DFT results

Within PBEsol, a sheet of WMoS4 is found to have a mean distance to the nearest neighbour of 2.401 Å, a height between the outermost atoms of 3.461 Å, a lattice constant a of 3.145 Å, a lattice constant b of 5.658 Å and a mean distance from the S site to its 3 nearest neighbours of 2.426 Å.

orthorhombic bismuth tungstate [Aea2] (-0.8% uniaxial strain along [001]) was studied in PBEsol, where its calculated smallest direct gap equals 1.904 eV.

Ge6SiO8 [P63mc] was studied in PBEsol, where its calculated smallest direct gap equals 2.709 eV.

Within PET-OMAD-S (machine-learned potential), orthorhombic WTiO5 [Pmn2_1] (-1% uniaxial strain along [010]) is found to have a volume of 13.0 Å³ per atom.